Calculated properties

niobium [Im-3m, #229], Ru<sub>Nb</sub> defect by PBEsol + defect scattering theory → dρ_0/dc (c → 0) 1.45 μΩ cm per at.%